Simulation summary

FeRhPd [P4/nmm], (100) surface, 4.0 Å film; DFT (r2SCAN) (remark: doubtful); vacuum work function 4.28 eV
tetragonal HfZrTi2N4 [P4mm], (110)-oriented surface, 8.8 Å thick layer; MS-B86bl; vacuum work function 1.99 eV
monoclinic MgGaAs [C2], (001)-oriented surface, 22.5 Å thick layer; rVV10; vacuum work function 3.54 eV
SrMgAg [P4/nmm], (100) surface, 9.1 Å film; r²SCAN+SOC; vacuum work function 2.97 eV
Pd2CuIn [I4/mmm], (100) surface, 10.1 Å film; DFT-PBEsol (remark: doubtful); vacuum work function 4.57 eV
Cr5Rh [P4/mmm], (101) surface, 10.8 Å film; DFT-PBEsol (remark: doubtful); vacuum work function 4.06 eV
tetragonal CaFeCoC2 [I-4m2], (100)-oriented surface, 8.5 Å thick layer; r²SCAN+rVV10; vacuum work function 4.26 eV
cubic MgPtAs [F-43m], (110)-oriented surface, 6.4 Å thick layer; r²SCAN+SOC; vacuum work function 4.34 eV
hexagonal Pt2B [P63/mmc], (10-11)-oriented surface, 4.9 Å thick layer; hybrid DFT (HSE06) (remark: doubtful); vacuum work function 5.56 eV
monoclinic Hf2Ni2Zn3 [C2/m], (100)-oriented surface, 12.3 Å thick layer; DFT (r2SCAN); vacuum work function 3.85 eV
tetragonal Au5CuBi4 [I4], (110)-oriented surface, 18.2 Å thick layer; DFT (r2SCAN); vacuum work function 4.32 eV
tetragonal TaRuRhGa [I-4m2], (100)-oriented surface, 4.1 Å thick layer; TM; vacuum work function 4.53 eV